Computed values

r²SCAN+rVV10 run on a free-standing (100) film of 6 cation layers cut from monoclinic (P21/c) HfO2, with 2 × (O added as a peroxide) on each face per 27 Å² cell (remark: not checked against measurements) finished: surface energy per unit area (mean of both faces, relative to the crystal and free O2 at 0 K) = 2.4 J m⁻², energy above the monoclinic bulk (space group P21/c), with O2 referenced to the free molecule at 0 K = 690.1 meV per cation, ΔE per O added as peroxide (from bare film + O2, ΔE < 0 favourable) = 0.201 eV, unsigned vacuum potential jump ΔV_vac between opposite faces = 0.01 eV, ionization energy shift with respect to the bare film (referenced to the bulk band edge, average of both faces) = 1.41 eV
PBEsol on r²SCAN+rVV10 geometries run on unsupported 8-cation-layer ZrO2 (-111) slab cleaved from the monoclinic P21/c phase, with 4 adsorbed H2O per face in a 44 Å² surface unit cell (remark: the same calculation in r2SCAN+rVV10 missed its lab check) finished: surface energy per unit area (mean of both faces, relative to the crystal and free H2O at 0 K) = -0.5 J m⁻², energy of adsorption on the initially bare film, per H2O (negative when energetically favoured) = -1.095 eV